Simulation summary

Crystal	Symmetry	System	Functional	Remark	Result
Bi2Mg6N	Fm-3m	neutral antisite Mg on the Bi sublattice, simulation box of 36 atoms	TPSS	-	density of states within about 0.4 eV of the Fermi level 0.209 states/eV per atom
Ca7Ni4Sr	P1	-	HSE06	-	density of states within about 0.4 eV of the Fermi level 0.571 states/eV per atom
CaNbPd6	P4/mmm	neutral Pd vacancy (next to 4 Nb and 8 Pd), simulation box of 32 atoms	HSE06	doubtful	density of states within about 0.4 eV of the Fermi level 0.222 states/eV per atom
Mo7Nb9	Pm-3m	substitutional Ta impurity at the Nb site (next to 8 Nb), 1 out of 18	r2SCAN	-	density of states within about 0.4 eV of the Fermi level 0.751 states/eV per atom
BY	R-3m	substitutional Ga impurity at the B site, 1 out of 14	HISS	-	density of states within about 0.4 eV of the Fermi level 0.522 states/eV per atom
B4Mo2Zr	C2/m	substitutional Ta impurity at the Mo site, 1 out of 10	HSE06	-	density of states within about 0.4 eV of the Fermi level 0.260 states/eV per atom
MnPtGe	P-6m2	Ni substituting for Pt, 1 in 12	r2SCAN	-	density of states within about 0.4 eV of the Fermi level 0.377 states/eV per atom; spin polarisation near the Fermi level -25.96 %; net spin moment of the cell 46.88 μB; largest spin moment on one atom 4.130 μB
Ag4Sc5Sn	P4/mmm	-	vdW-DF3-opt2	-	density of states within about 0.4 eV of the Fermi level 1.002 states/eV per atom
CaGa2Nd2Ni4	C2/m	-	r2SCAN	-	density of states within about 0.4 eV of the Fermi level 0.827 states/eV per atom; spin polarisation near the Fermi level 33.76 %; largest spin moment on one atom 2.872 μB
InBiSb2Ga2Te9	Cm	-	LDA	doubtful: the average over energy may be far from the value at the Fermi level itself, and can even change the other way	density of states within about 0.4 eV of the Fermi level 0.375 states/eV per atom
Au3Pt2Y3	P31m	substitutional Zr impurity at the Y site, 1 out of 9	r2SCAN	-	density of states within about 0.4 eV of the Fermi level 0.544 states/eV per atom
AgGa4Zn7	P-3m1	neutral Ga vacancy (site 2 of 2), simulation box of 48 atoms	r2SCAN	-	density of states within about 0.4 eV of the Fermi level 0.296 states/eV per atom
C3N4Ti7	R-3m	substitutional Zr impurity at the Ti site (site 2 of 4), Zr doping level: 14.3%	r2SCAN+D3(BJ)	-	density of states within about 0.4 eV of the Fermi level 0.310 states/eV per atom
SV	P-6m2	-	HSE06	-	density of states within about 0.4 eV of the Fermi level 0.550 states/eV per atom
MgIrRhAl	F-43m	neutral Al-on-Ir antisite, 32-atom cell	r2SCAN	-	density of states within about 0.4 eV of the Fermi level 0.213 states/eV per atom
Ti3TaGe2Si6	C222	neutral Si-on-Ge antisite, 24-atom cell	SCAN+rVV10	-	density of states within about 0.4 eV of the Fermi level 0.273 states/eV per atom
PSSc4Se2	P2/m	substitutional Te impurity at the S site, 1 out of 4	r2SCAN+SOC	-	density of states within about 0.4 eV of the Fermi level 0.467 states/eV per atom
SbScSr	P4/nmm	substitutional Mg impurity at the Sc site, 1 out of 8	mBEEF	-	density of states within about 0.4 eV of the Fermi level 0.919 states/eV per atom
I3Ru	P6_3/mcm	-	LDA	doubtful: the cell's symmetry or starting geometry may have kept it from a lower structure	density of states within about 0.4 eV of the Fermi level 0.904 states/eV per atom
Nb3Ni2Si4Ta	Cm	-	LDA	-	density of states within about 0.4 eV of the Fermi level 0.340 states/eV per atom
Pd3Zr	I4/mmm	neutral antisite Pd on the Zr sublattice, simulation box of 32 atoms	r2SCAN	-	density of states within about 0.4 eV of the Fermi level 0.473 states/eV per atom
Al4Au8Ca	C2/m	-	HSE06	-	density of states within about 0.4 eV of the Fermi level 0.263 states/eV per atom
GaMg6Sn	P4/mmm	neutral C interstitial, simulation box of 32 atoms	r2SCAN	-	density of states within about 0.4 eV of the Fermi level 0.344 states/eV per atom
Ni3Ta2Zn	P6_3/mmc	substitutional Mo impurity at the Ta site, 1 out of 12	HSE06	doubtful: the cells may differ in a second way, such as a distortion that only some of them made, so their differences needn't come from the stated change	density of states within about 0.4 eV of the Fermi level 0.662 states/eV per atom
Pd3Ag5	Cmmm	neutral Pd-on-Ag antisite (site 3 of 3), 32-atom cell	r2SCAN+SOC	-	density of states within about 0.4 eV of the Fermi level 0.406 states/eV per atom
Cu5Pt7	Pmm2	neutral H interstitial, simulation box of 36 atoms	optB86b-vdW	-	density of states within about 0.4 eV of the Fermi level 0.726 states/eV per atom
La6NiSn2	Fm-3m	substitutional Zn impurity at the Ni site, 1 out of 4	r2SCAN+rVV10+SOC	-	density of states within about 0.4 eV of the Fermi level 0.999 states/eV per atom
Ti3B4	C2/m	In substituting for Ti (7-fold site), 1 in 15	HSE06	-	density of states within about 0.4 eV of the Fermi level 0.237 states/eV per atom
Al5Mn	P6_322	-	PBEsol	-	density of states within about 0.4 eV of the Fermi level 0.425 states/eV per atom; shear modulus (Hill average) 77.92 GPa; Young's modulus (Hill average) 192.4 GPa; elastic constant C11 213.3 GPa; elastic constant C12 71.46 GPa; elastic constant C13 67.71 GPa
Ge4MgPt3Y2	P-4m2	neutral antisite Pt on the Ge sublattice (site 2 of 3), simulation box of 30 atoms	MS-B86bl	-	density of states within about 0.4 eV of the Fermi level 0.425 states/eV per atom
AsSbSc2	P4/mmm	-	PBEsol	-	density of states within about 0.4 eV of the Fermi level 0.178 states/eV per atom
AlAsIn2N2	P3m1	neutral H interstitial, simulation box of 24 atoms	LDA	-	density of states within about 0.4 eV of the Fermi level 0.110 states/eV per atom